Calculated properties

## amorphous Ga2O3, Ga atom (bonded to 4 O; 3.80 Å from the defect) at an O vacancy holding two H (charge +2; as one H on metal and a hydroxyl; the missing O was bonded to 3 Ga; nearest metals Ga at 1.8 Å, Ga at 1.9 Å, Ga at 2.2 Å, Ga at 2.8 Å and Ga at 2.9 Å)
r²SCAN results
remark: not checked against measurements; a learned potential made the glass; without the cell's charged background, about 0.2 eV higher per unit of positive charge; with the core hole its sign may differ
initial-state gallium 1s core-electron binding energy minus its mean value in the film without defects: 0.11 eV
initial-state Ga 1s core-level shift (CLS) from the same atom's binding energy in the pristine structure: 0.01 eV

## amorphous In-Ga mixed oxide with a molar In-to-Ga ratio of 1:5, Ga atom (neighbours O at 1.83, 1.84 and 1.85 Å; H at 1.63 Å; nearest metal Ga at 2.75 Å; 1.63 Å from the defect) at an O vacancy holding one H (charge +1; as H on metal; the missing O was bonded to 3 Ga; nearest metals Ga at 1.8 Å, Ga at 1.8 Å, Ga at 2.2 Å, Ga at 3.5 Å and Ga at 3.9 Å)
r²SCAN results
remark: not checked against measurements; a learned potential made the glass; without the cell's charged background, about 0.2 eV higher per unit of positive charge; with the core hole its sign may differ
initial-state gallium 1s core-electron binding energy minus its mean value in the film without defects: 0.49 eV
initial-state Ga 1s core-level shift (CLS) from the same atom's binding energy in the pristine structure: 0.75 eV

## underdense amorphous InGaZnO4 of density 5.24 g/cm³, Ga atom (bonded to 4 O; 2.57 Å from the defect) at interstitial H (charge -1; as a hydroxyl; nearest metals Ga at 2.6 Å, In at 2.7 Å, In at 2.7 Å, In at 2.9 Å and Zn at 3.0 Å)
r²SCAN results
remark: not checked against measurements; a learned potential made the glass; metals trap two of the electrons, and in HSE06 such forms are almost never as stable as charge +1; includes a lasting rearrangement of the glass; without the cell's charged background, about 0.2 eV higher per unit of positive charge; with the core hole its sign may differ
initial-state gallium 1s core-electron binding energy minus its mean value in the film without defects: 0.03 eV
initial-state Ga 1s core-level shift (CLS) from the same atom's binding energy in the pristine structure: 0.04 eV

## a-InGaZnO (In:Ga:Zn = 1:3:2), Ga atom (bonded to 5 O; to 4 O without the defect; 3.33 Å from the defect) at an O vacancy holding two H (charge 0; as two H on metals; the missing O was bonded to 1 Ga and 3 Zn; nearest metals Ga at 1.8 Å, Zn at 2.0 Å, Zn at 2.2 Å, Zn at 2.2 Å and Ga at 3.0 Å)
r²SCAN results
remark: not checked against measurements; a learned potential made the glass; with the core hole its sign may differ
initial-state gallium 1s core-electron binding energy minus its mean value in the film without defects: -0.17 eV
initial-state Ga 1s core-level shift (CLS) from the same atom's binding energy in the pristine structure: -0.22 eV

## amorphous Ga-Zn mixed oxide with a molar Ga-to-Zn ratio of 5:1, Ga atom (bonded to 4 O; 2.48 Å from the defect) at an O vacancy holding one H (charge +1; as H on metal; the missing O was bonded to 3 Ga; nearest metals Ga at 2.0 Å, Ga at 2.4 Å, Ga at 2.5 Å, Ga at 3.1 Å and Zn at 3.5 Å)
r²SCAN results
remark: not checked against measurements; a learned potential made the glass; without the cell's charged background, about 0.2 eV higher per unit of positive charge; with the core hole its sign may differ
initial-state gallium 1s core-electron binding energy minus its mean value in the film without defects: 0.17 eV
initial-state Ga 1s core-level shift (CLS) from the same atom's binding energy in the pristine structure: 0.04 eV

## amorphous In-Ga-Zn oxide (In:Ga:Zn = 3:2:1), Ga atom (bonded to 4 O; 3.26 Å from the defect) at an O vacancy holding two H (charge 0; as two H on metals; the missing O was bonded to 2 In and 1 Zn; nearest metals In at 2.0 Å, Zn at 2.3 Å, In at 2.4 Å, Ga at 2.8 Å and Ga at 3.4 Å)
r²SCAN results
remark: not checked against measurements; a learned potential made the glass; with the core hole its sign may differ
initial-state gallium 1s core-electron binding energy minus its mean value in the film without defects: 0.34 eV
initial-state Ga 1s core-level shift (CLS) from the same atom's binding energy in the pristine structure: 0.17 eV

## amorphous In-Ga mixed oxide with a molar In-to-Ga ratio of 1:1, Ga atom (bonded to 5 O; to 4 O without the defect; 2.49 Å from the defect) at interstitial H (charge -1; as a hydroxyl; nearest metals Ga at 2.5 Å, Ga at 2.5 Å, Ga at 2.5 Å, In at 2.5 Å and Ga at 3.1 Å)
r²SCAN results
remark: not checked against measurements; a learned potential made the glass; metals trap two of the electrons, and in HSE06 such forms are almost never as stable as charge +1; includes a lasting rearrangement of the glass; without the cell's charged background, about 0.2 eV higher per unit of positive charge; with the core hole its sign may differ
initial-state gallium 1s core-electron binding energy minus its mean value in the film without defects: -0.03 eV
initial-state Ga 1s core-level shift (CLS) from the same atom's binding energy in the pristine structure: -0.10 eV

## amorphous In-Ga mixed oxide with a molar In-to-Ga ratio of 3:1, Ga atom (neighbours O at 1.88, 1.90, 1.93, 1.95 and 2.12 Å; nearest metal In at 3.05 Å), quenched structure 1, no defects
r²SCAN results
remark: not checked against measurements; a learned potential made the glass
initial-state gallium 1s core-electron binding energy minus its mean value in the film without defects: -0.31 eV

## a-InGaZnO (In:Ga:Zn = 1:2:1), Ga atom (bonded to 6 O; to 5 O without the defect; 3.37 Å from the defect) at interstitial H (charge -1; as H on metal; nearest metals Zn at 1.7 Å, Ga at 1.9 Å, Ga at 2.5 Å, Ga at 2.8 Å and Zn at 3.1 Å)
r²SCAN results
remark: not checked against measurements; a learned potential made the glass; usually not the lowest form at this charge; includes a lasting rearrangement of the glass; without the cell's charged background, about 0.2 eV higher per unit of positive charge; with the core hole its sign may differ
initial-state gallium 1s core-electron binding energy minus its mean value in the film without defects: -0.16 eV
initial-state Ga 1s core-level shift (CLS) from the same atom's binding energy in the pristine structure: -0.01 eV

## a-InGaZnO (In:Ga:Zn = 1:1:2), Ga atom (bonded to 4 O; 3.75 Å from the defect) at interstitial H (charge -1; as a hydroxyl; nearest metals Zn at 2.4 Å, Zn at 2.5 Å, Zn at 2.6 Å, In at 2.8 Å and Zn at 3.1 Å)
r²SCAN results
remark: not checked against measurements; a learned potential made the glass; it may ionize in a larger cell; metals trap two of the electrons, and in HSE06 such forms are almost never as stable as charge +1; without the cell's charged background, about 0.2 eV higher per unit of positive charge; with the core hole its sign may differ
initial-state gallium 1s core-electron binding energy minus its mean value in the film without defects: 0.35 eV
initial-state Ga 1s core-level shift (CLS) from the same atom's binding energy in the pristine structure: -0.03 eV

## a-InGaZnO (In:Ga:Zn = 2:3:1), Ga atom (bonded to 4 O; 3.82 Å from the defect) at an O vacancy holding one H (charge -1; as H on metal; the missing O was bonded to 2 In and 1 Ga; nearest metals Ga at 1.8 Å, In at 2.2 Å, In at 2.2 Å, Ga at 3.4 Å and In at 3.5 Å)
r²SCAN results
remark: not checked against measurements; a learned potential made the glass; it may ionize in a larger cell; metals trap two of the electrons, and in HSE06 such forms are almost never as stable as charge +1; includes a lasting rearrangement of the glass; without the cell's charged background, about 0.2 eV higher per unit of positive charge; with the core hole its sign may differ
initial-state gallium 1s core-electron binding energy minus its mean value in the film without defects: -0.19 eV
initial-state Ga 1s core-level shift (CLS) from the same atom's binding energy in the pristine structure: 0.12 eV

## amorphous Ga-Zn mixed oxide with a molar Ga-to-Zn ratio of 1:2, Ga atom (bonded to 5 O; 3.86 Å from the defect) at interstitial H (charge +1; as a hydroxyl; nearest metals Ga at 2.4 Å, Zn at 2.5 Å, Zn at 2.6 Å, Ga at 2.8 Å and Zn at 3.1 Å)
r²SCAN results
remark: not checked against measurements; a learned potential made the glass; without the cell's charged background, about 0.2 eV higher per unit of positive charge; with the core hole its sign may differ
initial-state gallium 1s core-electron binding energy minus its mean value in the film without defects: 0.47 eV
initial-state Ga 1s core-level shift (CLS) from the same atom's binding energy in the pristine structure: 0.02 eV